DFT results

Q: What does r²SCAN give for Ga2AlP3 [Cm] (remark: doubtful)?
A: The mean electron mass is 0.33 m_e.